Simulation summary

| formula | system | method | remark | result |
|---|---|---|---|---|
| Si•(O₂Si) dangling bond near the Si(001)/SiO$_2$ boundary in interface model 2 | 0.9 Å into the amorphous SiO2 from interface 1, total charge 0, reaction: Si-H + H2O → Si-OH + H2 | HSE06 | one path at one site in one model; the products have a lower arrangement; not checked against measurements | E$_a$,rev 1.41 eV; energy change of the reaction (products minus reactants) 0.16 eV |
| bare Mo(110) | reaction Hf(NMe2)4 → Hf(NMe2)3* + NMe2* (dissociative adsorption), 1.12 nm² cell | r2SCAN+rVV10 | - | ΔZPE_ads before reaction -0.01 eV; zero-point energy correction to the reaction energy from the separated reactants to the product -0.02 eV |
| amorphous form of InGaZnO$_4$ | In atom (bonded to 6 O at 2.13 to 2.27 Å), quenched structure 5, no defects | r2SCAN | such values missed their lab check, which had only other elements; a learned potential made the glass; the sign means little, as η is near 1 | nuclear quadrupole interaction constant C_Q(¹¹⁵In) 99 MHz; quadrupole asymmetry parameter η 0.91 |
| [Fe(H$_2$O)$_6$]^3+ + C$_2$H$_3$O$_2$^- <=> [Fe(C$_2$H$_3$O$_2$)(H$_2$O)$_5$]^2+ + H$_2$O (aqueous) | ligand, in any protonation state: acetate | ωB97M-V/C-PCM//B3LYP-D4 with no outer waters | the same calculation in ωB97M-V/SMD missed its lab check | log10 of the association constant at 25 °C 24.6 |